DFT results

cubic zinc-blende BeO with 50% of the cations substituted by Mg, zero stress, one Be24Mg24O48 special quasirandom structure (SQS) by LDA (remark: not checked against measurements) → E − E_wz 68.8 meV per formula unit
(101)-oriented alpha-cristobalite SiO2 with a silanol number of 4.9 OH/nm2 (all single silanols), reaction O-Sn(NMe2)3* + H2 → O-SnH(NMe2)2* + HNMe2 (co-reactant's ligand exchange; following O-H* + Sn(NMe2)4 → O-Sn(NMe2)3* + HNMe2; the grafted Sn is bonded to one O of the surface), slab area 1.63 nm² per cell by rev-vdW-DF2//r²SCAN+rVV10 (remark: r2SCAN+rVV10 missed its lab check on barriers) → ΔE‡ relative to the adsorbed reactants 0.74 eV, TS energy relative to isolated reactants 0.64 eV, backward activation energy from the adsorbed product complex 1.20 eV, effective activation barrier E_eff (maximum height of any state above any preceding state, desorption included) 0.74 eV
SiHCl2 on silicon-terminated tetragonal WSi2(112) with a pre-existing N(CH3)2 coverage of 4.0 per nm², cell cross-section 1.24 nm^2 by rev-vdW-DF2 → Bader charge on the adsorbate (net) -0.29 e, change in work function due to adsorption 0.45 eV, highest unscaled harmonic adsorbate frequency ω_max 2172 cm-1
Ni(PF3)4* ⟶ Ni(PF3)3* + PF3* on Ni/Si-terminated NiSi(111) with an I areal density of 3.9 atoms per nm², cell cross-section 1.54 nm^2 by harmonic transition-state theory on r²SCAN+rVV10//rev-vdW-DF2 (remark: the same calculation in rev-vdW-DF2 missed its lab check on clean surfaces' barriers; may be too fast, as any rise to the separated fragments isn't counted) → log10(k_1/s⁻¹), forward step, T = 200 °C -0.1, log10(k_1/s⁻¹), forward step, T = 300 °C 2.4, log10(k_1/s⁻¹), forward step, T = 400 °C 4.2, log10 of the unblocked reaction probability per gas-surface encounter at 300 °C (no blocking by the layer) -9.2
(001) face of silicon (2×1 structure, rest of the surface covered with H), band of the Ge-B stretch of BH2 bonded to Ge and Si (mixed with the Si-B stretch of BH2 bonded to Ge and Si; one mode per cell) at the reacting site after the step B2H6(g) → BH3* + BH3(g) (at the two atoms of one dimer (bare Si and bare Ge)), supercell cross-section 2.4 nm² by rev-vdW-DF2 (remark: not checked against measurements; the product may have lower forms) → IR band intensity per simulation cell (electric field along the surface normal) 0.4 km/mol
single Cl atom inserted into amorphous Ta75Si25, in one cell, at the most stable site, with nearby atoms Ta 2.41, Ta 2.42, Ta 2.45, Ta 2.54, Ta 2.57, Si 2.74, Si 2.75 Å away by r2SCAN (remark: a most stable site has a host atom moved to another place, and a lower one may have been missed; a learned potential made the glass) → ν_min of the three Cl modes (host fixed) 217 cm-1, Cl vibrational frequency (host atoms fixed, middle of three modes) 332 cm-1, frequency of the highest of three localized Cl vibrations with the host held fixed 365 cm-1
single interstitial La atom in a-NbN, relaxed from the largest voids, site-averaged by r2SCAN (remark: not checked against measurements; a learned potential made the glass; an estimate, as the glass settled further at some sites) → formation energy in the La-rich limit (bulk La reference) -0.22 eV
bare (100) face of TiN, surface Ti atom (bonded to 5 N, and to Cl of the adsorbate; 0.1 Å below the adsorbate-free surface's top heavy atom; one of 5 alike) beside the adsorbed product of the step SiCl3* → SiCl2* + Cl* (earlier: Si2Cl6 dissociates at its bond to SiCl3; SiCl3 = trichlorosilyl), surface concentration Γ = 0.86 nm⁻² by r²SCAN ΔSCF on r²SCAN+rVV10 geometries (remark: its lab check passed, but had no case like this; the program warned about the relaxation's electronic state; the product may have lower forms) → E_B(Ti 2p3/2) − E_B(substrate Ti 2p3/2) 0.16 eV, Ti 2p3/2 core-level shift excluding final-state screening, relative to the same line of the substrate 0.25 eV, final-state component of the Ti 2p3/2 CLS (referenced to the substrate line) -0.09 eV